crystal & space group & case & method & remark & result \\
\hline
CuCaBaO$_3$ & C2/m & (100)-oriented surface, 12.4 Å film & DFT-PBEsol & - & near-Fermi-level density of states (DOS, window half-width ≈ 0.2 eV) 0.113 states/eV per atom \\
Hg$_3$Cd$_4$Te$_7$ & C2 & $\mathrm{Zn_{Cd}}$ center (site 3 of 4), 1 in 8 & DFT-PBEsol & - & substitution energy E$_{sub}$ 0.02 eV \\
SnCdGe$_2$O$_6$ & C2/c & - & MACE-MPA-0 (machine-learned potential) & without LO-TO splitting & highest phonon wavenumber at q = 0 (without LO–TO splitting) 731 cm-1 \\
TlRuOCl$_4$ & - & neutral $\mathrm{V_{Tl}}$ center in a sheet, 28-atom cell & DFT (LDA) & - & workfunction 6.79 eV \\
α-MoNiO$_4$ & - & $\mathrm{Nb_{Mo}}$ center (site 2 of 2), 12.5% Nb & DFT (r2SCAN) & - & cell length a 9.548 Å; cell length b 8.680 Å; unit cell dimension c 7.668 Å; average distance from the impurity site to the 4 nearest atoms 1.890 Å; relative variation of the volume per atom -0.363 % \\
Pt$_2$FeTa & I4/mmm & neutral $\mathrm{V_{Ta}}$ center, 36-atom cell, from the pure elements & DFT-PBEsol & - & energy of formation 3.51 eV \\
AgMgSr & Pnma & (001)-oriented surface, 8.8 Å film & hybrid DFT (HSE06) & doubtful: it includes the strain energy of another functional's geometry & specific surface energy 0.62 J m⁻² \\
BiYSe & P4/nmm & - & DFT (r2SCAN) & - & cell length a 4.264 Å; unit cell dimension c 8.936 Å; density 7.702 g/cm³; mean distance to the closest neighbouring atom 2.920 Å; min. internuclear distance 2.872 Å \\
CoAg2Cu & R3m & (11-20) surface, 6.8 Å film & PET-OMat-S (machine-learned potential) & - & specific surface energy 1.00 J m⁻² \\
Cu3TeS3F & R3m & - & DFT (r2SCAN) & - & computed widest gap in the density of states around E$_F$ 0.506 eV; computed HOMO-LUMO gap 0.506 eV \\
Al$_4$Rh$_5$Zr & - & slab cut parallel to the (101) plane, about 9 Å thick (on the ordered crystal's own axes), with In for the outermost Al & optPBE-vdW & - & workfunction 4.15 eV \\
BiSn$_2$SbSe$_2$S$_3$ & Cm & - & PET-OMAD-S+D3(BJ) (machine-learned potential) & - & G$_{Hill}$ 20.75 GPa; Young's modulus E in the Hill approximation 54.28 GPa; Γ-point frequency of the computational cell's topmost phonon branch 236.8 cm-1; enthalpy of mixing ΔH$_{mix}$ from the Cm end members Sn$_2$BiSbSe$_5$ and Sn$_2$BiSbS$_5$ 2.509 meV per atom; ν (Hill average) 0.308; longitudinal wave velocity of the polycrystalline aggregate 3.502 km/s \\
AlYLa$_6$ & P4/mmm & neutral $\mathrm{V_{Al}}$ center, 32-atom cell & DFT-PBEsol & - & near-Fermi-level density of states (DOS, window half-width ≈ 0.4 eV) 1.381 states/eV per atom \\
HfIrSn & - & (110) film, about 9 Å thick, with Ru for the outermost Ir & DFT (LDA) & - & workfunction 4.29 eV \\
Zn$_5$NiTi$_2$ & I4/mmm & neutral $\mathrm{Ti_{Zn}}$ center (next to 4 Ni and 8 Zn), 32-atom cell, from the pure elements & PET-OMat-S (machine-learned potential) & - & energy of formation -0.05 eV \\
NbVO$_4$ & C2/m & (110)-oriented surface, 7.3 Å film & r2SCAN+D3(BJ)-ATM & - & total magnetic moment per atom 0.33 μB/atom \\